Computed values

ordered Al2.5In0.5NAs2 [P3m1, No. 156] | DFT (r2SCAN) | DOS within ~0.4 eV of EF: 0.063 states/eV per atom
CoFe3N4 [Pc, No. 7] | DFT-PBEsol | DOS within ~0.4 eV of EF: 0.594 states/eV per atom